Computed values

Nb8Fe (0 0 1) surface (space group Fmmm), d_slab = 6.8 Å by N12 → net moment 0.16 μB per atom
MnNi2 (0 0 1) surface (space group I41/amd), d_slab = 21.5 Å by DFT (LDA) → net moment 1.38 μB per atom
VCr2Pt8 (0 0 1) surface (space group Immm), d_slab = 17.3 Å by DFT (PBEsol) → net moment 0.47 μB per atom
Co4Ni3 (0001) surface (space group P63/m), d_slab = 7.9 Å by HSEsol → net moment 1.50 μB per atom
Co2ZnAl3 (1 0 1) surface (space group P4/mmm), d_slab = 10.9 Å by DFT (r2SCAN) → net moment 0.24 μB per atom
K4NiO4 (space group C2/m) by optPBE-vdW → net moment 0.22 μB per atom
β-Co2As2O7 by BLYP → net moment 0.55 μB per atom
V3Cr3Pd2 (space group R32) by rev-vdW-DF2 → net moment 0.00 μB per atom
MoFe2Pt3 (space group P4/mmm) by DFT (r2SCAN) → net moment 1.19 μB per atom
Ru2CoAl2 (space group I4/mmm), (001) surface, 21.1 Å film by DFT (PBEsol) → net moment 0.53 μB per atom
TaFeGe (11-20) surface (space group P63mc), d_slab = 6.1 Å by HSEsol → net moment 0.90 μB per atom
Pu2Ni2Sn (space group P4/mbm) by DFT (r2SCAN) (remark: not the ground state) → net moment 2.04 μB per atom
CrCoNi2S4 (space group P-42m) by hybrid DFT (HSE06) (remark: doubtful) → net moment 0.38 μB per atom
Nb2Fe (1 0 0) surface (space group I4/mcm), d_slab = 9.0 Å by DFT (PBEsol) → net moment 0.12 μB per atom
Rb2NaMnO4 (space group P21/m) by DFT (PBEsol) → net moment 0.25 μB per atom
SrFe2NAs (1 0 0) surface (space group Cmcm), d_slab = 5.8 Å by DFT (r2SCAN) → net moment 1.08 μB per atom